First-principles data

orthorhombic Dy2Pt7In16 (No. 65) by DFT-r2SCAN -> dysprosium 5d occupation number per atom 2.1, DOS-weighted average of E − EF over occupied Dy 5d states -2.58 eV, platinum 5d occupation number per atom 9.0, DOS-weighted average of E − EF over occupied Pt 5d states -3.56 eV, indium 5s occupation number per atom 1.1, DOS-weighted average of E − EF over occupied In 5s states -5.98 eV
hexagonal TlYSe2 (No. 194) by r²SCAN+rVV10 -> thallium 6s occupation number per atom 1.9, occupied Tl 6s band centre relative to the VBM -4.91 eV, thallium 6p occupation number per atom 0.9, yttrium 4d occupation number per atom 1.8, selenium 4p occupation number per atom 4.7, occupied Se 4p band centre relative to the VBM -2.55 eV
orthorhombic Sc11Mg9Pt4 (No. 65) by DFT-r2SCAN -> scandium 3d occupation number per atom 2.0, DOS-weighted average of E − EF over occupied Sc 3d states -1.44 eV, platinum 5d occupation number per atom 9.1, DOS-weighted average of E − EF over occupied Pt 5d states -3.81 eV
C10H4ClNO2S2 (Pnma) by r²SCAN+rVV10 -> carbon 2p occupation number per atom 2.6, occupied C 2p band centre relative to the VBM -4.94 eV, hydrogen 1s occupation number per atom 0.7, occupied H 1s band centre relative to the VBM -5.25 eV, oxygen 2p occupation number per atom 4.5, occupied O 2p band centre relative to the VBM -3.59 eV